{"formula": "short-circuited Rh(111)/Hf0.5Zr0.5O2(111)/Rh(111) capacitor with the film in the ferroelectric Pca2_1 phase", "case": "6 cation planes thick, ordered alloy, fcc Rh strained to fit the film, abrupt single-domain model, polarization counted from cubic fluorite, with 1/2 O added for each outermost cation at its top interface, polarized toward the top interface", "xc": "PBEsol on r2SCAN+rVV10 geometries", "remark": "not checked against measurements", "through-thickness electric field in the film (positive along P, negative against it) [MV/cm]": 3.9}
{"formula": "short-circuited Ir(111)/Hf0.5Zr0.5O2(111)/Ir(111) capacitor with the film in the ferroelectric Pca2_1 phase", "case": "6 cation planes thick, ordered alloy, fcc Ir strained to fit the film, abrupt single-domain model, polarization counted from cubic fluorite, with 1/2 O removed and 1/2 N added for each outermost cation at its top interface, polarized away from the top interface", "xc": "PBEsol on r2SCAN+rVV10 geometries", "remark": "not checked against measurements", "through-thickness electric field in the film (positive along P, negative against it) [MV/cm]": 1.8}
{"formula": "shorted capacitor of polar (Pca21) ZrO2 (001) on Ti-ended TiN(111) and under Mo(110)", "case": "8 cation planes thick, rock-salt TiN and bcc Mo strained to fit the film, abrupt single-domain model, polarization counted from cubic fluorite, polarized away from the top interface", "xc": "r2SCAN+rVV10", "remark": "not checked against measurements; a band edge is near the Fermi level in r2SCAN+rVV10, so carriers may spill into the film", "through-thickness electric field in the film (positive along P, negative against it) [MV/cm]": -6.3}
{"formula": "polar Pca2_1 Hf0.5Zr0.5O2(001) slab between the (110) faces of two molybdenum electrodes shorted together", "case": "8 cation planes thick, ordered alloy, bcc Mo strained to fit the film, abrupt single-domain model, polarization counted from cubic fluorite, with 1/6 O added for each outermost cation at its top interface, polarized toward the top interface", "xc": "RPBE on r2SCAN+rVV10 geometries", "remark": "not checked against measurements", "through-thickness electric field in the film (positive along P, negative against it) [MV/cm]": 0.3}
{"formula": "a shorted capacitor of polar (Pca21) ZrO2 (001) between Mo(110) electrodes", "case": "8 cation planes thick, bcc Mo strained to fit the film, abrupt single-domain model, polarization counted from cubic fluorite, with 1/2 O removed and 1/2 N added for each outermost cation at its top interface, polarized toward the top interface", "xc": "RPBE on r2SCAN+rVV10 geometries", "remark": "not checked against measurements", "through-thickness electric field in the film (positive along P, negative against it) [MV/cm]": -3.6}
{"formula": "polar Pca2_1 ZrO2(111) slab between the (0001) faces of two ruthenium electrodes shorted together", "case": "6 cation planes thick, hcp Ru strained to fit the film, abrupt single-domain model, polarization counted from cubic fluorite, with 1/2 O added for each outermost cation at its top interface, polarized away from the top interface", "xc": "RPBE on r2SCAN+rVV10 geometries", "remark": "not checked against measurements", "through-thickness electric field in the film (positive along P, negative against it) [MV/cm]": -1.2}
{"formula": "short-circuited TiN(111)/ZrO2(001)/TiN(111) capacitor with a polar Pca2_1 film and Ti-terminated electrodes", "case": "8 cation planes thick, rock-salt TiN strained to fit the film, abrupt single-domain model, polarization counted from cubic fluorite, with 1/2 F added for each outermost cation at its top interface, polarized toward the top interface", "xc": "r2SCAN+rVV10", "remark": "not checked against measurements", "through-thickness electric field in the film (positive along P, negative against it) [MV/cm]": -0.2}
{"formula": "short-circuited Ir(111)/wurtzite Al0.86Sc0.14N(0001)/Ir(111) capacitor", "case": "8 cation planes thick, ordered alloy with zigzag chains of the rarer cation, fcc Ir strained to fit the film, abrupt single-domain model", "xc": "TASK on r2SCAN+rVV10 geometries", "remark": "not checked against measurements", "through-thickness electric field in the film (positive along P, negative against it) [MV/cm]": 1.7}